DFT results

| Formula | Case | Functional | Remark | Result |
|---|---|---|---|---|
| bare monoclinic ZrO2(-111) substrate | ordered monolayer of the thiol C11H25NS (R-SH → RS* + H*, R = 11-aminoundecyl, H* on a surface anion), 2.25 molecules per square nanometre, with 1 in the computational cell | rev-vdW-DF2 | - | number of gauche bonds in the tails 0 per cell; mean number of bonds to the surface 2 per molecule; mean bond length from the molecule's S to the surface's Zr 2.75 Å |
| clean (101) facet of anatase-phase TiO2 | ordered monolayer of the thiol C11H25NS (R-SH → RS* + H*, R = 11-aminoundecyl, H* on a surface anion), 3.45 molecules per square nanometre, with 2 in the computational cell | rev-vdW-DF2 | protons moved, so the layer isn't quite the equation's product | number of gauche bonds in the tails 0 per cell; mean number of bonds to the surface 1 per molecule; mean bond length from the molecule's S to the surface's Ti 2.59 Å |